Calculated properties

[ωB97M-V//r2SCAN+rVV10] amorphous Si3N4 with 4.3 NH2 and 4.3 NH per nm², reaction Ru(tmm)(CO)3 → Ru(tmm)(CO)2* + CO (Ru(tmm)(CO)3 = tricarbonyl(trimethylenemethane)ruthenium) at a full inhibitor layer of acetic acid (bound by AcOH + NH2* → C2H3O2* + NH3; 4.3 per nm²), less one molecule per cell,, 1.16 nm² cell (remark: not checked against measurements; its edge-sharing tetrahedra may be unusually reactive; one patch of a glass that a learned potential made; the slab has a lower form): transition-state energy (relative to the separated reactants) = 0.83 eV, activation barrier (from the adsorbed state) = 1.56 eV, shift of the transition-state energy by the inhibitor (inhibited less uninhibited surface, each at its best site) = -0.02 eV, reaction energy (from the separated reactants to the adsorbed products) = 0.21 eV, reaction energy (from the separated reactants to the separated products) = 0.39 eV
[transition-state theory on rev-vdW-DF2//r2SCAN+rVV10 (no better than guessing on published processes)] bare W(110) vs. a-HfO2 (6.7 OH/nm²), initial uptake of tetrakis(dimethylamido)hafnium after the inhibitor 3-hexyne (100 Pa; a full layer wherever it stays), precursor pressure of 10 Pa (remark: this method missed its lab check on sticking probabilities; first steps on ideal surfaces, not a film's selectivity; one patch of a glass that a learned potential made; this approach missed its lab check on selectivity; uptake on W(110) is rough): log10 of the uptake rate on W(110) over that on HfO2 (150 °C) = -23.7, log10 of the uptake rate on W(110) over that on HfO2 (250 °C) = -21.2, log10 of the uptake rate on W(110) over that on HfO2 (350 °C) = -19.3
[ωB97M-V/C-PCM//B3LYP-D4] breaking of the Si-Ge bond in a cluster model of SiGe, SiF3-GeH3, on reaction with HF2⁻ in the aqueous phase, extra explicit waters: 3, etchant: 1 M, mechanism: associative (remark: this method missed its lab check; a structure keeps a stray imaginary mode): Gibbs energy of the product complex relative to the separated reactants (25 °C) = -141.2 kJ/mol
[r2SCAN] Si2 Ti1 (Fddd), Ni diffusion by exchange with a vacancy, substitutional on the Si site, paired with V_Si, lattice parameters a < b < c (remark: this method missed its lab check): activation energy of diffusion at a fixed vacancy concentration = 0.40 eV